one Mn atom on free-standing graphene with a 21.8° tilt boundary of pentagons and heptagons; HSE06+rVV10 on r2SCAN+rVV10 geometries (remark: not checked against measurements; assumes that the spin changes freely); barrier to pass through the sheet from where it lands 5.94 eV
single Ca adatom on a free-standing pristine 1T-TiS2 monolayer; r2SCAN+rVV10 (remark: not checked against measurements); barrier to pass through the sheet from where it lands 4.52 eV
one Al atom on free-standing pristine monolayer 1H-MoS2, at 2% biaxial tension; rev-vdW-DF2 on r2SCAN+rVV10 geometries (remark: not checked against measurements); barrier to pass through the sheet from where it lands 3.09 eV
one Ru atom on free-standing monolayer GaSe with one Se vacancy in the upper face; RPBE on r2SCAN+rVV10 geometries (remark: not checked against measurements; a trap on the path costs more to leave; from below, a trap on the path costs more to leave; the highest hop lies on one face, not in the crossing; assumes that the spin changes freely; leaving the opening costs more); barrier to pass through the sheet from where it lands (from above) 2.67 eV; barrier to pass through the sheet from where it lands (from below) 0.11 eV
single Ga atom on defective monolayer h-BN (free-standing, single N vacancy); r2SCAN+rVV10 (remark: not checked against measurements); barrier to pass through the sheet from where it lands (from above) 3.39 eV; barrier to pass through the sheet from where it lands (from below) 3.39 eV
one Al atom on free-standing graphene with a divacancy whose 4 rim atoms are replaced by O; RPBE on r2SCAN+rVV10 geometries (remark: not checked against measurements; a trap on the path costs more to leave); barrier to pass through the sheet from where it lands 1.05 eV
single Rh atom on free-standing graphene with a single C vacancy (biaxial tension, 2%); HSE06+rVV10 on r2SCAN+rVV10 geometries (remark: not checked against measurements; leaving the opening costs more); barrier to pass through the sheet from where it lands 2.96 eV
single Rh atom on freestanding 1T-PtS2 monolayer with two S vacancies at nearest sites on opposite faces; rev-vdW-DF2 on r2SCAN+rVV10 geometries (remark: not checked against measurements; the empty opening is metastable); barrier to pass through the sheet from where it lands 1.70 eV
one Na atom on free-standing monolayer 1H-MoS2 with O in place of one S of the upper face; RPBE on r2SCAN+rVV10 geometries (remark: not checked against measurements); barrier to pass through the sheet from where it lands (from above) 7.75 eV; barrier to pass through the sheet from where it lands (from below) 7.41 eV
Pd single atom on free-standing 1L 1H-MoS2 with an opposite-face S divacancy at minimum separation, at 2% biaxial tensile strain; RPBE on r2SCAN+rVV10 geometries (remark: not checked against measurements); barrier to pass through the sheet from where it lands 2.87 eV
one K atom on free-standing monolayer h-BN with a six-atom hole (one ring) whose 6 rim atoms each carry one H; RPBE on r2SCAN+rVV10 geometries (remark: not checked against measurements); barrier to pass through the sheet from where it lands 1.65 eV
one Rh atom on free-standing pristine monolayer GaSe; r2SCAN+rVV10 (remark: not checked against measurements; a trap on the path costs more to leave); barrier to pass through the sheet from where it lands 0.04 eV
single Ni atom on freestanding monolayer 1H-MoTe2 with an O_Te substitutional defect in the upper face; rev-vdW-DF2 on r2SCAN+rVV10 geometries (remark: not checked against measurements); barrier to pass through the sheet from where it lands (from above) 0.53 eV; barrier to pass through the sheet from where it lands (from below) 0.78 eV
lone sodium atom on a free-standing one-layer 1H-WSe2 membrane with a small pore of two neighbouring missing Se columns; rev-vdW-DF2 on r2SCAN+rVV10 geometries (remark: not checked against measurements; leaving the opening costs more); barrier to pass through the sheet from where it lands 1.58 eV
one Re adatom on unsupported graphene with a hexagonal hexavacancy, one whole carbon ring taken out; r2SCAN+rVV10 (remark: not checked against measurements; the atom falls into the opening, which then holds it; leaving the opening costs more); barrier to pass through the sheet from where it lands 0.00 eV
single Bi atom on defective monolayer h-BN (free-standing, single B vacancy); rev-vdW-DF2 on r2SCAN+rVV10 geometries (remark: not checked against measurements; the saddle is unconfirmed; assumes that the spin changes freely); barrier to pass through the sheet from where it lands 6.65 eV
one fluorine atom on suspended graphene containing a single carbon vacancy; HSE06-D3(BJ) on r2SCAN+rVV10 geometries (remark: r2SCAN+rVV10 missed the one such barrier measured; only between two bound sites, not for getting free; partly strain, at r2SCAN+rVV10's lattice constant); barrier to pass through the sheet from where it lands 2.74 eV
S/graphene (single atom, free-standing sheet, C₆-ring vacancy with its 6 edge atoms replaced by O); HSE06-D3(BJ) on r2SCAN+rVV10 geometries (remark: r2SCAN+rVV10 missed the one such barrier measured; assumes that the spin changes freely; partly strain, at r2SCAN+rVV10's lattice constant); barrier to pass through the sheet from where it lands 1.90 eV
one Ca atom on substrate-free graphene with a V6 hole (one C6 ring removed) and one H attached to each of its 6 rim atoms; RPBE on r2SCAN+rVV10 geometries (remark: not checked against measurements); barrier to pass through the sheet from where it lands 1.43 eV
one Ta atom on free-standing monolayer 1H-MoSe2 with two Se vacancies, one in each face and as close as they can be; rev-vdW-DF2 on r2SCAN+rVV10 geometries (remark: not checked against measurements; leaving the opening costs more); barrier to pass through the sheet from where it lands 2.04 eV
isolated Mn atom on a suspended pristine 1H-WSe2 monolayer; rev-vdW-DF2 on r2SCAN+rVV10 geometries (remark: not checked against measurements; assumes that the spin changes freely); barrier to pass through the sheet from where it lands 0.56 eV
single Ga atom on freestanding 1T-TiS2 monolayer with two S vacancies at nearest sites on opposite faces; HSE06+rVV10 on r2SCAN+rVV10 geometries (remark: not checked against measurements; the empty opening is metastable; assumes that the spin changes freely); barrier to pass through the sheet from where it lands 1.59 eV
single Sb atom on free-standing monolayer 1H-MoSe2 with a single Mo vacancy; HSE06+rVV10 on r2SCAN+rVV10 geometries (remark: not checked against measurements; the top is a crossing of two electronic states; a trap on the path costs more to leave; assumes that the spin changes freely; leaving the opening costs more); barrier to pass through the sheet from where it lands 1.09 eV
one Cu atom on free-standing monolayer 1H-MoSe2 with one Se vacancy in the upper face; r2SCAN+rVV10 (remark: not checked against measurements); barrier to pass through the sheet from where it lands (from above) 3.36 eV; barrier to pass through the sheet from where it lands (from below) 2.00 eV
one Rh atom on free-standing pristine monolayer 1T-TiS2; RPBE on r2SCAN+rVV10 geometries (remark: not checked against measurements); barrier to pass through the sheet from where it lands 1.68 eV
one Ir atom on free-standing monolayer 1H-MoS2 with two S vacancies, one in each face and as close as they can be, at 4% biaxial tension; r2SCAN+rVV10 (remark: not checked against measurements; leaving the opening costs more); barrier to pass through the sheet from where it lands 0.47 eV
lone lithium atom on a free-standing one-layer 1H-MoSe2 membrane with a small pore of two neighbouring missing Se columns; RPBE on r2SCAN+rVV10 geometries (remark: not checked against measurements; assumes that the spin changes freely); barrier to pass through the sheet from where it lands 1.33 eV
single Cd atom on a freestanding hexagonal-phase SiO2 bilayer, pristine; HSE06+rVV10 on r2SCAN+rVV10 geometries (remark: not checked against measurements); barrier to pass through the sheet from where it lands 1.61 eV
Ru single atom + V_S(top) + V_S(bottom), same column, in free-standing 1H-NbS2 monolayer; r2SCAN+rVV10 on rev-vdW-DF2 geometries (remark: not checked against measurements; assumes that the spin changes freely; noisy, as this method makes the sheet falsely magnetic); barrier to pass through the sheet from where it lands 1.98 eV
Ca single atom + 21.8° 5/7 tilt GB (B-B bonds) in free-standing h-BN monolayer; RPBE on r2SCAN+rVV10 geometries (remark: not checked against measurements); barrier to pass through the sheet from where it lands (from above) 4.97 eV; barrier to pass through the sheet from where it lands (from below) 4.75 eV
one W atom on free-standing graphene with a divacancy whose 4 rim atoms are replaced by N; r2SCAN+rVV10 (remark: not checked against measurements; leaving the opening costs more); barrier to pass through the sheet from where it lands 0.41 eV
single Li atom on freestanding 1T-HfSe2 monolayer with two Se vacancies at nearest sites on opposite faces; r2SCAN+rVV10 (remark: not checked against measurements; the empty opening is metastable); barrier to pass through the sheet from where it lands 1.31 eV